TASK run on Cd1 Mg2 Sn1 Te4 (I-4) finished: electron effective mass = 0.54 m_0
r2SCAN meta-GGA run on Cs1 Rb1 S4 Sc2 (P-6m2) finished: electron effective mass = 0.63 m_0
DFT (PBEsol) run on Bi2 Cu3 K1 Rb2 (R-3m) (remark: doubtful) finished: electron effective mass = 0.43 m_0
mBJ run on Mg1 O7 Si2 Sn1 (C2) finished: electron effective mass = 0.56 m_0
DFT-LDA run on Cl4 Sb4 Se3 Te1 (P3m1), fixed Sb4TeSe3Br4 cell finished: electron effective mass = 0.22 m_0
rVV10 run on Kr (Fm-3m), at 1 gigapascals finished: electron effective mass = 0.39 m_0 [lab value: Kr (solid, Fm-3m) at ambient pressure: electron mass = 0.5 m_e (from Wannier series of methyl iodide impurity, impurity absorption spectra)]
rev-vdW-DF2 run on Ag2 Cl6 Sn1 (R-3), -3% equibiaxial strain in (0001) finished: electron effective mass = 0.47 m_0
mTASK run on Cr1 O6 Rb1 Te1 (P312), at 5 gigapascals finished: electron effective mass = 3.66 m_0
r2SCAN meta-GGA run on C6HBr2N3O6 (C2), at 1.5 gigapascals (remark: doubtful) finished: electron effective mass = 3.61 m_0
optPBE-vdW run on BaHfTa2O8 (P-3m1) finished: electron effective mass = 1.02 m_0
r²SCAN+rVV10 run on C2H4N2NiSe4 (P21/c), fixed C2H4N2NiS4 cell (remark: doubtful) finished: electron effective mass = 1.73 m_0
r²SCAN+D3(BJ) run on Li1 Na1 S4 Ta2 (P-3m1) finished: electron effective mass = 0.52 m_0
r2SCAN meta-GGA run on Cd1 Hg1 S1 Se1 (I-4m2) (remark: doubtful: the gap is so narrow that the bands may be inverted) finished: electron effective mass = 0.03 m_0
rMS-RPBEl run on Ca1 I6 K1 Na1 Sr1 (R3) finished: electron effective mass = 0.35 m_0
r2SCAN meta-GGA run on Pb1 Se3 Sn1 Zn1 (P3m1) (remark: doubtful: it relaxed to a cell whose proportions differ from the given one's by over 8%) finished: electron effective mass = 0.30 m_0
HSE06+D3 run on Br3 La1 (R-3) finished: electron effective mass = 1.94 m_0
r2SCAN meta-GGA run on Ba2 O9 Sn1 Zr3 (P4/mmm) finished: electron effective mass = 0.95 m_0
r2SCAN meta-GGA run on cubic Hf3N4, +1.2% axial strain in the [111] direction finished: electron effective mass = 0.40 m_0
DFT (PBEsol) run on CsInMo2O8 (P-3m1), +2.4% uniaxial strain along [11-20], other dimensions held (remark: doubtful) finished: electron effective mass = 2.67 m_0
DFT (PBEsol) run on Ba2La2O5 (P21/c), -0.75% biaxial strain in the (001) plane (remark: doubtful) finished: electron effective mass = 1.52 m_0
SG4 run on Be1 Pb3 S1 Se3 (Cm) finished: electron effective mass = 0.41 m_0
DFT (PBEsol) run on Ba3Sr2PbO6 (C2), on the lattice of Ba3Sr2CaO6 finished: electron effective mass = 0.63 m_0
WC run on In4SiO8 (C2/m), at 8 GPa finished: electron effective mass = 0.17 m_0
DFT (PBEsol) run on Ag1 Hg1 O2 P1 S2 (C2) finished: electron effective mass = 0.32 m_0